4H-SiC (P63mc), C on Si's site next to a vacancy of Si, 4H polytype, charge -3, spin 1/2, on the hexagonal site of Si and the quasi-cubic site of Si, about Cs symmetry, nucleus: C with 1 C at 1.69 Å and 3 Si at 1.92 to 1.95 Å, 2.74 Å from the atom with the most spin / DD-PBE0 on HSE06 geometries / isotropic ¹³C hyperfine coupling constant 20.9 MHz / anisotropic ¹³C HFC A_aniso (A∥ = A_iso + 2A_aniso) 4.48 MHz / ∫(ρ↑ − ρ↓) dV over the atom's Voronoi cell 0.041 electrons